amorphous SiO2 with 4.1 OH per nm², reaction O-H* + MoO2Cl2 → O-MoO2Cl* + HCl at a full inhibitor layer of butanoic acid (bound by nPrCOOH + OH* → C4H7O2* + H2O; 3.4 per nm²), less one molecule per cell,, 1.45 nm² cell, gas at 10 Pa | transition-state theory on rev-vdW-DF2//r2SCAN+rVV10 (remark: not checked against measurements; one patch of a glass that a learned potential made; the slab has a lower form; with estimated vibrations) | log10 of the net rate per site in s⁻¹, ignoring competing reactions (250 °C) 0.6 | log10 of the net rate per site in s⁻¹, ignoring competing reactions (400 °C) 0.3 | log10 of the net rate per site in s⁻¹, ignoring competing reactions (550 °C) 0.1
clean (0001) facet of Ru, reaction C4H7O2* → C4H7O* + O* at a full inhibitor layer of butanoic acid (bound by nPrCOOH → C4H7O2* + ½ H2; 6.3 per nm²), 1.57 nm² surface unit cell | transition-state theory on optB88-vdW//r2SCAN+rVV10 (remark: r2SCAN+rVV10 missed its lab check on layers' densities and losses; faster ways of decomposing weren't searched; the product can fall back, so it assumes a further step that takes 1 s; the products may lie far above their lowest places) | log10 of the net rate per site in s⁻¹, ignoring competing reactions (150 °C) -12.3 | log10 of the net rate per site in s⁻¹, ignoring competing reactions (250 °C) -10.0 | log10 of the net rate per site in s⁻¹, ignoring competing reactions (350 °C) -8.4 | log10 of the net rate per site in s⁻¹, ignoring competing reactions (450 °C) -7.2
amorphous Si3N4 with 4.3 NH2 and 4.3 NH per 100 Å² of surface, reaction Ru(chd)(CO)3 → RuC9H8O3(NH2)* (in which the surface's Si-N bond parts, with what it took from the surface in brackets; Ru(chd)(CO)3 = tricarbonyl(1,3-cyclohexadiene)ruthenium) at a full inhibitor layer of acetic acid (bound by AcOH + NH2* → C2H3O2* + NH3; 4.3 per nm²), less one molecule per cell,, 1.16 nm² supercell, gas pressure 10 Pa | transition-state theory on r2SCAN+rVV10 (remark: not checked against measurements; its edge-sharing tetrahedra may be unusually reactive; one patch of a glass that a learned potential made; the product can fall back, so it assumes a further step that takes 1 s; the slab has a lower form; with estimated vibrations) | log10 of the net rate per site in s⁻¹, ignoring competing reactions (150 °C) -11.0 | log10 of the net rate per site in s⁻¹, ignoring competing reactions (250 °C) -9.6 | log10 of the net rate per site in s⁻¹, ignoring competing reactions (350 °C) -9.2
bare W(110), reaction HfI4 → HfI3* + I* at a full inhibitor layer of butylphosphonic acid (bound by BuPO3H2 → PC4H10O3* + ½ H2; 5.4 per nm²), less one molecule per cell,, 1.48 nm² cell, gas at 10 Pa | transition-state theory on r2SCAN+rVV10 (remark: not checked against measurements; from a constrained structure, not a true saddle; the inhibitors move aside, over an unknown barrier; the product can fall back, so it assumes a further step that takes 1 s; the reference layer relaxed to a lower form; the top may be a constrained point on the way into the layer; with estimated vibrations) | log10 of the net rate per site in s⁻¹, ignoring competing reactions (150 °C) -20.1 | log10 of the net rate per site in s⁻¹, ignoring competing reactions (250 °C) -19.0 | log10 of the net rate per site in s⁻¹, ignoring competing reactions (350 °C) -18.2
amorphous HfO2 with 6.7 OH per nm², reaction O-H* + Hf(NEtMe)4 → O-Hf(NEtMe)3* + HNEtMe (Hf(NEtMe)4 = tetrakis(ethylmethylamido)hafnium) at a full inhibitor layer of acetylacetone (enol) (bound by Hacac + OH* → C5H7O2* + H2O; 3.3 per nm²), less one molecule per cell,, 1.19 nm² cell, gas at 10 Pa | transition-state theory on HSE06-D3(BJ)//r2SCAN+rVV10 (remark: not checked against measurements; crowded by its periodic images; one patch of a glass that a learned potential made; with estimated vibrations) | log10 of the net rate per site in s⁻¹, ignoring competing reactions (150 °C) -19.2 | log10 of the net rate per site in s⁻¹, ignoring competing reactions (250 °C) -17.2 | log10 of the net rate per site in s⁻¹, ignoring competing reactions (350 °C) -15.8
a-Al2O3 with an OH site density of 7.2 sites/nm², reaction O-H* + SiMe2(NMe2)2 → O-SiMe2(NMe2)* + HNMe2 (SiMe2(NMe2)2 = bis(dimethylamino)dimethylsilane), 1.11 nm² supercell, gas pressure 10 Pa | transition-state theory on r2SCAN+rVV10 (remark: this method missed its lab check on sticking probabilities; a higher saddle may lie on the way; one patch of a glass that a learned potential made; the slab has a lower form) | log10 of the net rate per site in s⁻¹, ignoring competing reactions (150 °C) 0.9 | log10 of the net rate per site in s⁻¹, ignoring competing reactions (250 °C) -0.3 | log10 of the net rate per site in s⁻¹, ignoring competing reactions (350 °C) -1.1 | log10 of the net rate per site in s⁻¹, ignoring competing reactions (450 °C) -1.6
clean (110) facet of Mo, reaction MoCl5 → MoCl4* + Cl* at a full inhibitor layer of imidazole (bound by imidazole → C3H3N2* + ½ H2; 5.9 per nm²), less one molecule per cell,, 1.54 nm² supercell, gas pressure 10 Pa | transition-state theory on optB88-vdW//r2SCAN+rVV10 (remark: not checked against measurements; each molecule is taken to wait as the bound ion; the adsorbed precursor is ionized, so this holds only at about one per cell; the product can fall back, so it assumes a further step that takes 1 s; with estimated vibrations) | log10 of the net rate per site in s⁻¹, ignoring competing reactions (250 °C) -3.7 | log10 of the net rate per site in s⁻¹, ignoring competing reactions (400 °C) -3.1 | log10 of the net rate per site in s⁻¹, ignoring competing reactions (550 °C) -2.8
clean (111) facet of Cu, reaction MoCl5 → MoCl4* + Cl* at a full inhibitor layer of acetic acid (bound by AcOH → C2H3O2* + ½ H2; 6.7 per nm²), 1.48 nm² supercell, gas pressure 10 Pa | transition-state theory on optB88-vdW//r2SCAN+rVV10 (remark: not checked against measurements; the adsorbed precursor is ionized, so this holds only at about one per cell; the inhibitors move aside, over an unknown barrier; the product can fall back, so it assumes a further step that takes 1 s; with estimated vibrations) | log10 of the net rate per site in s⁻¹, ignoring competing reactions (250 °C) -5.7 | log10 of the net rate per site in s⁻¹, ignoring competing reactions (400 °C) -7.4 | log10 of the net rate per site in s⁻¹, ignoring competing reactions (550 °C) -8.5